DFT results

Crystal & Symmetry & Case & Functional & Remark & Se 3d BE shift due to initial-state effects, relative to the Se-on-Si defect at q = 0 [eV] \\
\hline
diamond cubic Si & Fd-3m & Te–Se complex (Te_Si–Se_Si), charge 0, atom: Se with 3 Si at 2.43 Å, part of the defect & r2SCAN ΔSCF & such values missed their lab check, which had only other elements; one k-point can split like atoms by about 0.3 eV & -0.93 \\